First-principles data

Task: estimate the r²SCAN result for C diffusing interstitially in polar orthorhombic hafnium oxide (doubly negative).
Answer: migration energy along [0 0 1] 1.14 eV, two-dimensional migration barrier ΔEm in the (0 1 0) plane (upper limit) 1.43 eV and upper bound to the energy barrier for migration in three dimensions 2.25 eV

Task: estimate the r²SCAN+rVV10 result for KMgSb [P4/nmm].
Answer: E_f -0.74 eV atom⁻¹

Task: estimate the r²SCAN with HSE06 band edges result for Dy_Ba in double perovskite Ba2MgMoO6 (remark: further charges may be stable).
Answer: ZPL position for hole capture by a center of charge 0 2.70 eV, reorganisation energy λ for hole capture by a centre of charge 0 0.84 eV, average phonon energy ⟨ħω⟩ for hole trapping at a defect of charge 0 74 meV, lower-bound Huang-Rhys factor for capture of a hole by the defect with charge 0 11.4, ΔEb (classical, nonradiative hole capture, q = 0) 1.03 eV and emission peak energy for radiative hole capture in charge state 0 1.86 eV

Q: What does r²SCAN with HSE06 band edges give for V_Ag in Ag2GeO3 (silver metagermanate) [P212121] (4a site at x = 0.02, y = 0.1, z = 0.27, in equilibrium with the competing phases the host would decompose into)?
A: The defect formation energy at mid-gap is 1.07 eV.

Q: What does HSE06 give for N_S in Mg3SSe2 [Cc] (remark: further charges may be stable)?
A: The (+2/+1) double donor level above the valence band is 0.24 eV, the (+2/+1) double donor level below the conduction band is 3.61 eV, the (+1/0) donor level above the valence band is 0.34 eV, the (+1/0) donor level below the conduction band is 3.51 eV, the (0/-1) acceptor level above the valence band is 0.82 eV and the (0/-1) acceptor level below the conduction band is 3.03 eV.

Task: estimate the r²SCAN+rVV10 result for a (101) slab of ordered MgTe0.5Se0.5 [I-42d] (half a plane of Te termination above Mg, from the bulk band edges).
Answer: E_vac − E_CBM 3.38 eV

Q: What does r²SCAN+rVV10 give for a (20-1) slab of Se6TeTi2 [C2/m] (3 Se termination above Ti2Te)?
A: The cleavage energy Ecl is 19.3 meV Å⁻² and the average surface stress (fxx + fyy)/2 (positive in tension) is 0.0 N/m.

Q: What does r²SCAN give for a (100) slab of AuCu4Y [F-43m] (half a plane of Cu termination above Au)?
A: The work function Φ is 4.30 eV.

Task: estimate the r²SCAN+U result for Ba4Fe2O11Y2 [Pmc21].
Answer: nearest-neighbour bond length d(Fe–O) 1.79 Å, nearest-neighbour bond length d(Y–O) 2.16 Å and nearest-neighbour bond length d(Ba–O) 2.69 Å

Task: estimate the HSE06 result for F_S in CaIn2S4 (calcium indium sulfide) [Cccm] (crystallographic site 8l, atomic coordinates 0.21, 0.93, 0).
Answer: (+1/-1) transition level above the valence band 2.19 eV and (+1/-1) transition level below the conduction band 0.92 eV

Task: estimate the r²SCAN+rVV10 result for a (001) slab of C3H12NNaO8P2 [P-1] (H termination above O (out of HO), H (out of HO), HO and 2 H, from the bulk band edges).
Answer: E_vac − E_CBM -0.01 eV

Task: estimate the r²SCAN+rVV10 result for I6Pd2Pt [C2/m].
Answer: E_f -0.19 eV atom⁻¹

Q: What does r²SCAN give for the (001) surface of LaNiRhSbP [P4/nmm] (ending in half a plane of La over Sb)?
A: The work function Φ is 2.42 eV.

Task: estimate the r²SCAN result for a (100) slab of Cu4MnSn [F-43m] (2 Cu termination above Sn and, on the other side, Mn termination above 2 Cu).
Answer: avg. surface energy γs 1.48 J/m² and azimuthally averaged mean surface stress (tensile > 0) 0.7 N/m

Task: estimate the HSE06 result for the B_Si-C_N complex in sinoite (disilicon dinitride oxide) (remark: B_Si–C_N can rearrange into a lower defect; shallow levels aren't counted).
Answer: lowest stable charge state -2 e

Task: estimate the r²SCAN+rVV10 result for neutral V_Cs in CsGeHgSe3 [C2/m] (under cesium-rich conditions).
Answer: defect formation enthalpy ΔHf 4.15 eV